Relaxed structures from a DFT study of C on an outer site of N in free-standing monolayer WSi2N4

They can include metastable forms and reference structures, such as a clean host or a free molecule. Learned potentials proposed many of the starting structures, and made any amorphous part.

A slab (CN143Si72W36, net moment 1 μB), relaxed in HSE06:
252
Lattice="17.3367 0 0 -8.6683 15.014 0 0 0 23" pbc="T T F"
N 7.221 0.834 7.943
N 10.113 0.833 7.939
N 13.005 0.834 7.943
N 5.777 3.335 7.944
N 8.668 3.336 7.937
N 11.558 3.336 7.937
N 14.449 3.335 7.943
N -1.443 5.837 7.943
N 1.445 5.835 7.949
N 4.333 5.837 7.943
N 7.222 5.839 7.937
N 10.113 5.839 7.935
N 13.004 5.839 7.937
N -2.889 8.342 7.939
N 0 8.34 7.943
N 2.889 8.34 7.943
N 5.778 8.342 7.939
N 8.668 8.342 7.936
N 11.558 8.342 7.936
N -4.335 10.846 7.943
N -1.446 10.844 7.943
N 1.445 10.844 7.943
N 4.335 10.844 7.943
N 7.224 10.846 7.943
N 10.113 10.846 7.943
N -2.893 13.348 7.949
N -0.001 13.346 7.943
N 2.891 13.346 7.943
N 5.782 13.348 7.949
N 1.445 0.834 7.958
N 4.331 0.834 7.953
N 15.895 0.834 7.953
N 0.001 3.334 7.953
N 2.888 3.334 7.953
N -5.78 13.348 7.953
N 8.67 13.348 7.953
Si 5.777 1.668 8.44
Si 8.667 1.668 8.432
Si 11.559 1.668 8.432
Si 14.449 1.668 8.44
Si -1.443 4.169 8.44
Si 1.445 4.168 8.449
Si 4.332 4.169 8.44
Si 7.222 4.17 8.43
Si 10.113 4.17 8.428
Si 13.004 4.17 8.43
Si -2.888 6.673 8.431
Si 0 6.671 8.438
Si 2.889 6.671 8.438
Si 5.778 6.673 8.431
Si 8.668 6.673 8.427
Si 11.558 6.673 8.427
Si -4.334 9.176 8.431
Si -1.445 9.175 8.434
Si 1.445 9.175 8.436
Si 4.334 9.175 8.434
Si 7.223 9.176 8.431
Si 10.113 9.177 8.43
Si -5.78 11.68 8.44
Si -2.891 11.679 8.438
Si -0.001 11.678 8.436
Si 2.89 11.678 8.436
Si 5.78 11.679 8.438
Si 8.669 11.68 8.44
Si -4.337 14.182 8.449
Si -1.447 14.18 8.438
Si 1.445 14.18 8.434
Si 4.336 14.18 8.438
Si 7.226 14.181 8.449
Si 0.001 1.667 8.454
Si 2.888 1.668 8.454
Si -7.224 14.182 8.454
N 0.002 1.667 10.187
N 2.887 1.667 10.187
N 5.778 1.667 10.173
N 8.669 1.667 10.165
N 11.557 1.667 10.165
N 14.449 1.667 10.173
N -1.443 4.17 10.173
N 1.445 4.167 10.182
N 4.332 4.17 10.173
N 7.224 4.171 10.164
N 10.113 4.17 10.161
N 13.002 4.171 10.164
N -2.888 6.674 10.165
N 0.001 6.672 10.172
N 2.888 6.672 10.172
N 5.778 6.674 10.165
N 8.668 6.673 10.161
N 11.558 6.673 10.161
N -4.333 9.176 10.165
N -1.444 9.176 10.168
N 1.445 9.175 10.17
N 4.333 9.176 10.168
N 7.222 9.176 10.165
N 10.113 9.175 10.163
N -5.778 11.679 10.173
N -2.89 11.679 10.172
N 0 11.678 10.17
N 2.889 11.678 10.17
N 5.779 11.679 10.172
N 8.668 11.679 10.173
N -7.224 14.183 10.187
N -4.337 14.182 10.182
N -1.446 14.179 10.172
N 1.445 14.179 10.168
N 4.335 14.179 10.172
N 7.226 14.182 10.182
W 0.004 0.002 11.434
W 2.886 0.002 11.434
W 5.779 -0.001 11.415
W 8.669 0 11.408
W 11.557 0 11.408
W 14.447 -0.001 11.415
W -1.445 2.502 11.418
W 1.445 2.498 11.434
W 4.334 2.502 11.418
W 7.225 2.503 11.405
W 10.113 2.502 11.403
W 13.001 2.503 11.405
W -2.891 5.005 11.405
W 0.001 5.005 11.415
W 2.889 5.005 11.415
W 5.78 5.006 11.405
W 8.669 5.005 11.401
W 11.557 5.005 11.401
W -4.334 7.507 11.402
W -1.445 7.508 11.408
W 1.445 7.507 11.411
W 4.334 7.508 11.408
W 7.223 7.507 11.402
W 10.113 7.506 11.401
W -5.779 10.008 11.405
W -2.889 10.009 11.408
W 0 10.01 11.409
W 2.889 10.01 11.409
W 5.778 10.009 11.408
W 8.668 10.008 11.404
W -7.224 12.512 11.418
W -4.334 12.512 11.415
W -1.445 12.512 11.411
W 1.445 12.511 11.409
W 4.334 12.512 11.411
W 7.223 12.512 11.415
N 5.789 1.672 12.647
N 8.671 1.67 12.643
N 11.555 1.67 12.643
N 14.438 1.672 12.647
N -1.453 4.177 12.647
N 4.342 4.177 12.647
N 7.228 4.173 12.641
N 10.113 4.172 12.64
N 12.998 4.173 12.642
N -2.893 6.675 12.643
N -0.001 6.676 12.65
N 2.891 6.676 12.65
N 5.782 6.675 12.643
N 8.669 6.672 12.64
N 11.557 6.672 12.64
N -4.334 9.172 12.643
N -1.445 9.175 12.647
N 1.445 9.176 12.649
N 4.334 9.175 12.647
N 7.224 9.172 12.643
N 10.113 9.171 12.641
N -5.778 11.667 12.646
N -2.888 11.675 12.65
N 0.001 11.677 12.649
N 2.888 11.677 12.649
N 5.777 11.675 12.65
N 8.667 11.667 12.646
N -1.442 14.18 12.65
N 1.445 14.18 12.648
N 4.331 14.18 12.65
N -0.01 1.674 12.669
N 2.9 1.675 12.67
N 1.445 4.176 12.659
N -7.224 14.168 12.669
N -4.33 14.178 12.659
N 7.219 14.177 12.658
Si 5.785 1.668 14.386
Si 8.671 1.669 14.38
Si 11.555 1.669 14.38
Si 14.441 1.668 14.386
Si -1.448 4.176 14.386
Si 1.445 4.163 14.404
Si 4.337 4.176 14.386
Si 7.225 4.171 14.378
Si 10.113 4.171 14.376
Si 13.001 4.172 14.379
Si -2.891 6.675 14.38
Si 0 6.672 14.388
Si 2.889 6.672 14.388
Si 5.78 6.675 14.38
Si 8.669 6.673 14.376
Si 11.557 6.673 14.376
Si -4.333 9.173 14.38
Si -1.445 9.175 14.384
Si 1.445 9.175 14.386
Si 4.334 9.176 14.384
Si 7.223 9.173 14.38
Si 10.113 9.173 14.378
Si -5.776 11.672 14.386
Si -2.89 11.678 14.388
Si 0 11.678 14.386
Si 2.89 11.678 14.386
Si 5.78 11.679 14.388
Si 8.665 11.673 14.385
Si -4.341 14.184 14.404
Si -1.446 14.18 14.388
Si 1.445 14.18 14.384
Si 4.335 14.18 14.388
Si 7.23 14.184 14.404
Si 0.017 1.659 14.456
Si 2.873 1.659 14.457
Si -7.223 14.199 14.456
N 4.371 0.835 14.879
N 7.235 0.835 14.872
N 10.113 0.835 14.871
N 12.99 0.835 14.872
N 15.854 0.835 14.879
N 5.788 3.342 14.868
N 8.671 3.338 14.867
N 11.555 3.338 14.867
N 14.438 3.342 14.868
N -0.019 3.368 14.879
N 2.909 3.369 14.879
N -1.452 5.848 14.871
N 1.445 5.846 14.877
N 4.341 5.849 14.872
N 7.227 5.84 14.867
N 10.113 5.839 14.866
N 12.999 5.841 14.867
N -2.89 8.341 14.87
N 0 8.343 14.875
N 2.89 8.343 14.875
N 5.779 8.341 14.87
N 8.668 8.338 14.867
N 11.558 8.338 14.867
N -4.329 10.833 14.871
N -1.443 10.842 14.875
N 1.445 10.844 14.875
N 4.332 10.842 14.874
N 7.219 10.833 14.871
N 10.113 10.833 14.868
N -5.761 13.313 14.879
N -2.883 13.342 14.877
N 0.002 13.345 14.875
N 2.887 13.345 14.875
N 5.772 13.342 14.877
N 8.65 13.313 14.879
C 1.445 0.834 15.065

A slab (CN143Si72W36, charge -1), relaxed in r2SCAN+rVV10:
252
Lattice="17.354 0 0 -8.677 15.029 0 0 0 23" pbc="T T F"
N 1.446 0.835 7.941
N 4.335 0.835 7.935
N 7.229 0.835 7.925
N 10.123 0.834 7.921
N 13.017 0.835 7.925
N 15.911 0.835 7.935
N 0.001 3.337 7.936
N 2.891 3.337 7.935
N 5.783 3.339 7.925
N 8.676 3.339 7.919
N 11.57 3.339 7.919
N 14.463 3.339 7.925
N -1.445 5.843 7.925
N 1.446 5.842 7.931
N 4.337 5.843 7.925
N 7.23 5.845 7.919
N 10.123 5.845 7.917
N 13.016 5.845 7.919
N 0 8.349 7.926
N 2.892 8.349 7.925
N -2.892 8.35 7.921
N 5.784 8.35 7.921
N 8.676 8.351 7.919
N 11.57 8.351 7.919
N -4.339 10.856 7.925
N -1.447 10.855 7.926
N 1.446 10.855 7.926
N 4.339 10.855 7.926
N 7.231 10.857 7.925
N 10.123 10.857 7.925
N -5.786 13.362 7.935
N -2.895 13.361 7.931
N -0.001 13.36 7.925
N 2.893 13.36 7.925
N 5.787 13.361 7.931
N 8.679 13.362 7.935
Si 0.002 1.669 8.445
Si 2.891 1.669 8.445
Si 5.782 1.67 8.43
Si 8.676 1.669 8.421
Si 11.57 1.669 8.421
Si 14.464 1.67 8.43
Si -1.445 4.173 8.43
Si 1.446 4.172 8.439
Si 4.337 4.173 8.43
Si 7.229 4.174 8.42
Si 10.123 4.174 8.417
Si 13.017 4.174 8.42
Si -2.891 6.679 8.421
Si 0 6.678 8.428
Si 2.892 6.678 8.428
Si 5.783 6.679 8.421
Si 8.676 6.68 8.417
Si 11.57 6.68 8.417
Si -4.338 9.186 8.421
Si -1.446 9.185 8.424
Si 1.446 9.184 8.426
Si 4.338 9.185 8.424
Si 7.23 9.186 8.421
Si 10.123 9.186 8.42
Si -5.785 11.692 8.43
Si -2.894 11.691 8.428
Si -0.001 11.69 8.426
Si 2.893 11.69 8.426
Si 5.786 11.691 8.428
Si 8.678 11.692 8.43
Si -7.231 14.196 8.445
Si -4.341 14.196 8.439
Si -1.448 14.195 8.428
Si 1.446 14.194 8.424
Si 4.34 14.195 8.428
Si 7.233 14.196 8.439
N 10.123 4.175 10.148
N 8.677 6.68 10.148
N 11.569 6.68 10.148
N 0.002 1.669 10.174
N 2.89 1.669 10.174
N 5.783 1.669 10.159
N 8.677 1.669 10.152
N 11.569 1.669 10.152
N 14.463 1.669 10.159
N -1.445 4.175 10.159
N 1.446 4.171 10.168
N 4.337 4.175 10.159
N 7.231 4.175 10.15
N 13.015 4.175 10.15
N -2.891 6.681 10.152
N 0.001 6.679 10.158
N 2.891 6.679 10.158
N 5.783 6.681 10.152
N -4.337 9.185 10.152
N -1.446 9.185 10.155
N 1.446 9.185 10.157
N 4.338 9.185 10.155
N 7.229 9.185 10.152
N 10.123 9.184 10.15
N -5.784 11.691 10.159
N -2.893 11.691 10.158
N 0 11.69 10.157
N 2.892 11.69 10.157
N 5.785 11.691 10.158
N 8.676 11.691 10.159
N -7.231 14.198 10.174
N -4.342 14.196 10.168
N -1.447 14.194 10.158
N 1.446 14.194 10.155
N 4.339 14.194 10.158
N 7.234 14.196 10.168
W 0.003 0.002 11.433
W 2.889 0.002 11.433
W 5.784 0.001 11.413
W 8.677 0 11.406
W 11.569 0 11.406
W 14.462 0.001 11.413
W -1.445 2.505 11.416
W 1.446 2.501 11.433
W 4.337 2.505 11.416
W 7.232 2.506 11.403
W 10.123 2.506 11.401
W 13.014 2.506 11.403
W -2.894 5.011 11.403
W 0 5.009 11.414
W 2.892 5.009 11.414
W 5.786 5.011 11.403
W 8.677 5.01 11.399
W 11.569 5.01 11.399
W -4.339 7.515 11.401
W -1.446 7.515 11.406
W 1.446 7.514 11.409
W 4.338 7.515 11.406
W 7.231 7.515 11.401
W 10.123 7.514 11.399
W -5.785 10.018 11.403
W -2.893 10.02 11.406
W 0 10.02 11.407
W 2.892 10.02 11.407
W 5.785 10.02 11.406
W 8.677 10.018 11.403
W -7.231 12.526 11.416
W -4.34 12.525 11.413
W -1.447 12.525 11.409
W 1.446 12.525 11.407
W 4.339 12.525 11.409
W 7.232 12.525 11.413
N 10.123 4.176 12.65
N 8.678 6.679 12.65
N 11.568 6.679 12.65
N -0.012 1.677 12.683
N 2.904 1.677 12.683
N 5.794 1.674 12.657
N 8.68 1.672 12.653
N 11.566 1.672 12.653
N 14.452 1.674 12.657
N -1.455 4.181 12.657
N 1.446 4.18 12.67
N 4.347 4.181 12.657
N 7.235 4.177 12.651
N 13.011 4.178 12.651
N -2.896 6.681 12.653
N -0.002 6.682 12.66
N 2.894 6.682 12.66
N 5.788 6.681 12.653
N -4.339 9.181 12.653
N -1.447 9.184 12.657
N 1.446 9.185 12.659
N 4.339 9.184 12.657
N 7.231 9.181 12.653
N 10.123 9.18 12.651
N -5.784 11.679 12.657
N -2.891 11.687 12.66
N 0 11.689 12.659
N 2.892 11.689 12.659
N 5.783 11.687 12.66
N 8.676 11.679 12.657
N -7.231 14.181 12.683
N -4.334 14.192 12.669
N -1.443 14.194 12.66
N 1.446 14.195 12.657
N 4.335 14.194 12.66
N 7.226 14.192 12.669
Si 5.79 1.67 14.393
Si 8.679 1.67 14.387
Si 11.567 1.67 14.387
Si 14.456 1.67 14.393
Si -1.449 4.18 14.393
Si 1.446 4.168 14.411
Si 4.34 4.18 14.393
Si 7.232 4.176 14.385
Si 10.123 4.176 14.383
Si 13.014 4.176 14.385
Si -2.894 6.682 14.386
Si 0 6.679 14.395
Si 2.892 6.679 14.395
Si 5.786 6.682 14.386
Si 8.677 6.68 14.383
Si 11.569 6.68 14.383
Si -4.338 9.183 14.386
Si -1.446 9.185 14.391
Si 1.446 9.184 14.392
Si 4.338 9.185 14.391
Si 7.23 9.183 14.386
Si 10.123 9.183 14.385
Si -5.782 11.685 14.393
Si -2.893 11.69 14.395
Si 0 11.69 14.392
Si 2.892 11.69 14.392
Si 5.785 11.69 14.395
Si 8.674 11.685 14.393
Si -4.345 14.198 14.411
Si -1.447 14.195 14.395
Si 1.446 14.194 14.391
Si 4.339 14.195 14.395
Si 7.237 14.198 14.411
Si 0.019 1.659 14.463
Si 2.873 1.659 14.463
Si -7.231 14.217 14.463
N 4.376 0.836 14.894
N 7.243 0.836 14.886
N 10.123 0.836 14.885
N 13.003 0.836 14.886
N 15.87 0.836 14.894
N 5.794 3.345 14.883
N 8.68 3.342 14.881
N 11.566 3.342 14.881
N 14.452 3.345 14.883
N -0.019 3.373 14.894
N 2.911 3.373 14.894
N 7.234 5.847 14.881
N 10.123 5.845 14.88
N 13.012 5.847 14.881
N -1.453 5.855 14.886
N 1.446 5.853 14.891
N 4.345 5.855 14.886
N -2.893 8.35 14.885
N 5.785 8.35 14.885
N 8.677 8.346 14.881
N 11.569 8.346 14.881
N -0.001 8.352 14.888
N 2.893 8.352 14.888
N -4.333 10.844 14.886
N 7.226 10.844 14.886
N 10.123 10.844 14.883
N -1.444 10.853 14.889
N 1.446 10.855 14.889
N 4.336 10.853 14.888
N -5.766 13.327 14.894
N 8.658 13.327 14.894
N -2.885 13.355 14.892
N 0.002 13.359 14.889
N 2.89 13.359 14.889
N 5.777 13.355 14.892
C 1.446 0.835 15.083

A slab (CN143Si72W36, charge -1), relaxed in HSE06:
252
Lattice="17.3367 0 0 -8.6683 15.014 0 0 0 23" pbc="T T F"
N 1.445 0.834 7.949
N 4.331 0.834 7.943
N 7.221 0.834 7.933
N 10.113 0.833 7.929
N 13.004 0.834 7.933
N 15.895 0.834 7.943
N 0.001 3.334 7.943
N 2.888 3.334 7.943
N 5.777 3.335 7.933
N 8.668 3.336 7.926
N 11.558 3.336 7.926
N 14.449 3.335 7.933
N -1.443 5.837 7.933
N 1.445 5.835 7.938
N 4.333 5.837 7.933
N 7.222 5.839 7.926
N 10.113 5.839 7.924
N 13.003 5.839 7.926
N -2.889 8.342 7.929
N 0 8.34 7.933
N 2.889 8.34 7.933
N 5.778 8.342 7.929
N 8.668 8.342 7.926
N 11.558 8.342 7.926
N -4.335 10.846 7.933
N -1.446 10.844 7.933
N 1.445 10.844 7.933
N 4.335 10.845 7.933
N 7.224 10.846 7.933
N 10.113 10.846 7.933
N -5.781 13.348 7.943
N -2.893 13.348 7.939
N -0.001 13.346 7.933
N 2.891 13.346 7.933
N 5.782 13.348 7.938
N 8.67 13.348 7.943
Si 5.776 1.668 8.438
Si 8.667 1.668 8.429
Si 11.559 1.668 8.429
Si 14.45 1.668 8.438
Si -1.443 4.169 8.438
Si 1.445 4.167 8.447
Si 4.332 4.169 8.438
Si 7.222 4.17 8.428
Si 10.113 4.17 8.425
Si 13.004 4.17 8.428
Si -2.888 6.673 8.429
Si 0.001 6.671 8.436
Si 2.889 6.671 8.436
Si 5.778 6.673 8.429
Si 8.668 6.673 8.425
Si 11.558 6.673 8.425
Si -4.334 9.177 8.429
Si -1.445 9.175 8.432
Si 1.445 9.175 8.434
Si 4.334 9.175 8.432
Si 7.223 9.177 8.429
Si 10.113 9.177 8.428
Si -5.78 11.68 8.438
Si -2.891 11.679 8.436
Si -0.001 11.678 8.434
Si 2.89 11.678 8.434
Si 5.78 11.679 8.436
Si 8.669 11.68 8.438
Si -4.337 14.182 8.447
Si -1.447 14.181 8.436
Si 1.445 14.18 8.432
Si 4.336 14.181 8.436
Si 7.226 14.182 8.447
Si 0.002 1.667 8.453
Si 2.888 1.667 8.453
Si -7.224 14.182 8.453
N 0.003 1.667 10.182
N 2.887 1.667 10.182
N 5.777 1.667 10.167
N 8.668 1.667 10.159
N 11.558 1.667 10.159
N 14.448 1.667 10.167
N -1.443 4.17 10.167
N 1.445 4.166 10.176
N 4.332 4.17 10.167
N 7.224 4.171 10.158
N 10.113 4.17 10.155
N 13.002 4.171 10.157
N -2.888 6.674 10.159
N 0.001 6.672 10.166
N 2.888 6.672 10.166
N 5.778 6.674 10.159
N 8.668 6.673 10.155
N 11.558 6.673 10.155
N -4.333 9.176 10.159
N -1.444 9.176 10.162
N 1.445 9.175 10.164
N 4.333 9.176 10.162
N 7.222 9.176 10.159
N 10.113 9.175 10.157
N -5.779 11.679 10.167
N -2.89 11.679 10.166
N 0 11.678 10.164
N 2.89 11.678 10.164
N 5.779 11.679 10.165
N 8.668 11.679 10.167
N -7.224 14.183 10.182
N -4.338 14.182 10.176
N -1.446 14.18 10.166
N 1.445 14.179 10.162
N 4.335 14.18 10.166
N 7.227 14.182 10.176
W 0.003 0.002 11.433
W 2.886 0.002 11.433
W 5.778 0.001 11.413
W 8.668 0 11.405
W 11.558 0 11.405
W 14.448 0.001 11.412
W -1.444 2.502 11.415
W 1.445 2.499 11.432
W 4.333 2.502 11.415
W 7.225 2.503 11.402
W 10.113 2.503 11.4
W 13.001 2.503 11.402
W -2.891 5.005 11.402
W 0 5.004 11.413
W 2.889 5.004 11.413
W 5.78 5.005 11.402
W 8.669 5.005 11.398
W 11.557 5.005 11.398
W -4.335 7.507 11.399
W -1.445 7.507 11.405
W 1.445 7.507 11.408
W 4.334 7.507 11.405
W 7.224 7.507 11.399
W 10.113 7.506 11.398
W -5.779 10.008 11.402
W -2.89 10.009 11.405
W 0 10.009 11.406
W 2.889 10.009 11.406
W 5.779 10.009 11.405
W 8.668 10.008 11.402
W -7.224 12.513 11.415
W -4.335 12.512 11.413
W -1.445 12.512 11.408
W 1.445 12.512 11.406
W 4.334 12.512 11.408
W 7.224 12.512 11.412
N 5.788 1.672 12.648
N 8.671 1.67 12.643
N 11.555 1.67 12.643
N 14.438 1.672 12.648
N -1.453 4.177 12.648
N 4.342 4.177 12.648
N 7.228 4.173 12.642
N 10.113 4.172 12.64
N 12.998 4.173 12.642
N -2.893 6.674 12.643
N -0.001 6.676 12.65
N 5.782 6.674 12.643
N 8.669 6.672 12.64
N 11.557 6.672 12.64
N -4.335 9.172 12.643
N -1.445 9.175 12.647
N 1.445 9.176 12.649
N 4.334 9.175 12.647
N 7.224 9.172 12.643
N 10.113 9.17 12.641
N -5.778 11.667 12.648
N 0.001 11.677 12.649
N 2.889 11.677 12.649
N 5.777 11.675 12.65
N 8.667 11.667 12.647
N 1.445 14.18 12.647
N -0.013 1.676 12.673
N 2.902 1.676 12.673
N 1.445 4.176 12.66
N 2.891 6.676 12.65
N -2.888 11.675 12.65
N -7.224 14.166 12.673
N -4.33 14.177 12.66
N -1.442 14.18 12.65
N 4.331 14.18 12.65
N 7.219 14.177 12.66
Si 5.784 1.668 14.383
Si 8.67 1.669 14.376
Si 11.555 1.669 14.376
Si 14.442 1.668 14.383
Si -1.447 4.175 14.383
Si 1.445 4.162 14.402
Si 4.336 4.175 14.383
Si 7.225 4.171 14.375
Si 10.113 4.171 14.372
Si 13.001 4.171 14.375
Si -2.891 6.675 14.376
Si 0 6.672 14.385
Si 2.889 6.672 14.385
Si 5.78 6.675 14.376
Si 8.669 6.673 14.372
Si 11.557 6.673 14.372
Si -4.333 9.173 14.376
Si -1.445 9.175 14.38
Si 1.445 9.175 14.382
Si 4.334 9.176 14.38
Si 7.222 9.173 14.376
Si 10.113 9.174 14.375
Si -5.776 11.673 14.383
Si -2.89 11.679 14.385
Si 0 11.678 14.382
Si 2.89 11.678 14.382
Si 5.78 11.679 14.385
Si 8.665 11.674 14.383
Si -4.341 14.184 14.402
Si -1.446 14.18 14.385
Si 1.445 14.18 14.381
Si 4.335 14.181 14.385
Si 7.23 14.184 14.401
Si 0.019 1.657 14.453
Si 2.87 1.658 14.453
Si -7.224 14.202 14.453
N 4.371 0.835 14.885
N 7.236 0.835 14.876
N 10.113 0.835 14.875
N 12.99 0.835 14.876
N 15.854 0.835 14.885
N 5.788 3.342 14.873
N 8.671 3.338 14.871
N 11.555 3.338 14.871
N 14.438 3.342 14.873
N -0.019 3.369 14.884
N 2.909 3.369 14.885
N -1.452 5.849 14.876
N 1.445 5.847 14.882
N 4.341 5.849 14.876
N 7.226 5.84 14.871
N 10.113 5.839 14.87
N 12.999 5.841 14.871
N -2.89 8.341 14.875
N 0 8.344 14.878
N 2.89 8.344 14.878
N 5.779 8.341 14.874
N 8.668 8.338 14.871
N 11.558 8.338 14.871
N -4.329 10.832 14.876
N -1.443 10.842 14.878
N 1.445 10.844 14.879
N 4.332 10.842 14.878
N 7.218 10.832 14.876
N 10.113 10.833 14.873
N -5.761 13.313 14.885
N -2.882 13.342 14.882
N 0.002 13.345 14.879
N 2.887 13.345 14.879
N 5.772 13.342 14.882
N 8.65 13.313 14.884
C 1.445 0.834 15.076

A slab (CN143Si72W36, charge -2, net moment 1 μB), relaxed in r2SCAN+rVV10:
252
Lattice="17.354 0 0 -8.677 15.029 0 0 0 23" pbc="T T F"
N 1.446 0.835 7.938
N 4.335 0.835 7.932
N 7.229 0.835 7.921
N 10.123 0.835 7.917
N 13.017 0.835 7.921
N 15.911 0.836 7.932
N 0.001 3.337 7.932
N 2.891 3.337 7.932
N 5.783 3.339 7.921
N 8.676 3.339 7.915
N 11.57 3.339 7.915
N 14.464 3.339 7.921
N -1.445 5.843 7.921
N 1.446 5.841 7.927
N 4.337 5.843 7.921
N 7.23 5.845 7.915
N 10.123 5.845 7.913
N 13.016 5.845 7.915
N 0 8.349 7.921
N 2.892 8.349 7.922
N -2.892 8.35 7.917
N 5.784 8.35 7.917
N 8.677 8.351 7.915
N 11.57 8.351 7.915
N -4.339 10.857 7.921
N -1.447 10.856 7.922
N 1.446 10.855 7.922
N 4.339 10.855 7.922
N 7.231 10.857 7.921
N 10.123 10.857 7.921
N -5.787 13.362 7.932
N -2.896 13.361 7.927
N -0.001 13.36 7.922
N 2.893 13.36 7.922
N 5.788 13.361 7.927
N 8.679 13.362 7.932
Si 0.002 1.669 8.449
Si 2.891 1.669 8.449
Si 5.782 1.67 8.434
Si 8.676 1.67 8.425
Si 11.57 1.67 8.425
Si 14.464 1.67 8.434
Si -1.445 4.173 8.434
Si 1.446 4.172 8.443
Si 4.337 4.173 8.435
Si 7.229 4.174 8.424
Si 10.123 4.174 8.421
Si 13.017 4.174 8.424
Si -2.891 6.679 8.425
Si 0 6.678 8.432
Si 2.892 6.678 8.432
Si 5.783 6.679 8.425
Si 8.676 6.68 8.421
Si 11.57 6.68 8.421
Si -4.338 9.186 8.425
Si -1.446 9.185 8.428
Si 1.446 9.184 8.43
Si 4.338 9.185 8.428
Si 7.231 9.186 8.425
Si 10.123 9.186 8.424
Si -5.786 11.692 8.434
Si -2.894 11.691 8.432
Si -0.001 11.69 8.43
Si 2.893 11.69 8.43
Si 5.786 11.691 8.432
Si 8.678 11.692 8.434
Si -7.231 14.196 8.449
Si -4.341 14.196 8.443
Si -1.448 14.195 8.432
Si 1.446 14.194 8.428
Si 4.34 14.195 8.432
Si 7.233 14.196 8.443
N 10.122 4.176 10.148
N 8.676 6.679 10.148
N 11.571 6.68 10.148
N 0.002 1.667 10.175
N 2.891 1.669 10.175
N 5.782 1.67 10.16
N 8.676 1.668 10.152
N 11.571 1.669 10.152
N 14.462 1.671 10.16
N -1.443 4.174 10.16
N 1.445 4.171 10.169
N 4.336 4.173 10.16
N 7.233 4.175 10.15
N 13.015 4.174 10.15
N -2.892 6.682 10.152
N 0 6.677 10.159
N 2.893 6.679 10.159
N 5.783 6.682 10.152
N -4.338 9.184 10.152
N -1.444 9.185 10.155
N 1.445 9.186 10.157
N 4.337 9.184 10.155
N 7.231 9.185 10.152
N 10.122 9.186 10.15
N -5.783 11.692 10.16
N -2.894 11.692 10.159
N -0.001 11.688 10.157
N 2.894 11.69 10.157
N 5.784 11.692 10.159
N 8.676 11.69 10.16
N -7.232 14.199 10.175
N -4.344 14.195 10.169
N -1.446 14.195 10.158
N 1.445 14.195 10.155
N 4.339 14.193 10.158
N 7.236 14.197 10.169
W 0.004 0.003 11.433
W 2.889 0.003 11.433
W 5.783 0.001 11.413
W 8.677 0.001 11.405
W 11.57 0.001 11.405
W 14.463 0.001 11.412
W -1.445 2.504 11.416
W 1.446 2.501 11.433
W 4.337 2.504 11.416
W 7.232 2.506 11.402
W 10.123 2.506 11.399
W 13.015 2.506 11.402
W -2.894 5.01 11.402
W 0 5.008 11.413
W 2.892 5.009 11.413
W 5.786 5.01 11.402
W 8.677 5.01 11.398
W 11.569 5.01 11.398
W -4.339 7.515 11.399
W -1.447 7.514 11.405
W 1.446 7.514 11.408
W 4.339 7.514 11.405
W 7.231 7.515 11.399
W 10.123 7.514 11.398
W -5.785 10.019 11.402
W -2.893 10.02 11.405
W 0 10.02 11.406
W 2.892 10.019 11.406
W 5.785 10.02 11.405
W 8.677 10.019 11.402
W -7.231 12.526 11.416
W -4.34 12.525 11.413
W -1.447 12.525 11.408
W 1.446 12.525 11.406
W 4.339 12.525 11.408
W 7.232 12.525 11.412
N 7.236 4.178 12.649
N 10.122 4.178 12.647
N 13.011 4.176 12.649
N 8.677 6.678 12.647
N 11.57 6.679 12.647
N 10.122 9.181 12.649
N -0.012 1.676 12.682
N 2.905 1.677 12.682
N 5.793 1.676 12.655
N 8.679 1.671 12.65
N 11.568 1.673 12.65
N 14.451 1.676 12.655
N -1.453 4.181 12.655
N 1.445 4.181 12.668
N 4.346 4.18 12.655
N -2.897 6.682 12.65
N -0.002 6.681 12.657
N 2.895 6.682 12.657
N 5.787 6.682 12.65
N -4.34 9.18 12.65
N -1.445 9.184 12.654
N 1.445 9.187 12.656
N 4.338 9.183 12.654
N 7.233 9.181 12.65
N -5.782 11.68 12.655
N -2.892 11.688 12.657
N 0 11.688 12.656
N 2.893 11.689 12.656
N 5.783 11.689 12.657
N 8.675 11.678 12.655
N -7.232 14.182 12.682
N -4.335 14.191 12.667
N -1.442 14.195 12.657
N 1.445 14.197 12.654
N 4.335 14.193 12.657
N 7.228 14.192 12.667
Si 5.79 1.67 14.387
Si 8.679 1.671 14.38
Si 11.567 1.67 14.38
Si 14.456 1.67 14.387
Si -1.448 4.18 14.387
Si 1.446 4.168 14.406
Si 4.34 4.18 14.387
Si 7.232 4.176 14.379
Si 10.123 4.176 14.376
Si 13.014 4.176 14.379
Si -2.894 6.682 14.38
Si 0 6.679 14.388
Si 2.892 6.679 14.388
Si 5.786 6.682 14.38
Si 8.677 6.68 14.376
Si 11.569 6.68 14.376
Si -4.338 9.183 14.38
Si -1.446 9.185 14.384
Si 1.446 9.185 14.386
Si 4.338 9.185 14.384
Si 7.23 9.183 14.38
Si 10.123 9.183 14.379
Si -5.782 11.685 14.387
Si -2.893 11.69 14.388
Si 0 11.69 14.386
Si 2.892 11.69 14.386
Si 5.785 11.69 14.388
Si 8.674 11.685 14.387
Si -4.345 14.198 14.405
Si -1.447 14.195 14.388
Si 1.446 14.194 14.384
Si 4.339 14.195 14.388
Si 7.237 14.198 14.405
Si 0.019 1.659 14.458
Si 2.873 1.659 14.458
Si -7.231 14.217 14.458
N 4.376 0.835 14.896
N 7.243 0.836 14.887
N 10.123 0.836 14.886
N 13.003 0.836 14.887
N 15.87 0.836 14.896
N 5.794 3.345 14.884
N 8.68 3.342 14.883
N 11.566 3.342 14.883
N 14.453 3.345 14.885
N -0.019 3.373 14.896
N 2.911 3.373 14.896
N 7.234 5.847 14.883
N 10.123 5.845 14.881
N 13.012 5.847 14.883
N -1.453 5.855 14.887
N 1.446 5.854 14.893
N 4.345 5.855 14.887
N -2.893 8.35 14.886
N 5.785 8.35 14.886
N 8.677 8.346 14.883
N 11.569 8.346 14.883
N -0.001 8.352 14.89
N 2.893 8.352 14.89
N -4.333 10.843 14.887
N 7.225 10.843 14.887
N 10.123 10.844 14.885
N -1.444 10.853 14.89
N 1.446 10.855 14.89
N 4.337 10.853 14.89
N -5.766 13.327 14.896
N 8.658 13.327 14.896
N -2.885 13.355 14.893
N 0.002 13.359 14.89
N 2.89 13.359 14.89
N 5.777 13.355 14.893
C 1.446 0.835 15.087
